Computed values

[r2SCAN+U+rVV10] monoclinic NiCrBr₄ (Pc, monoclinic): calculated E_g (direct) = 0.86 eV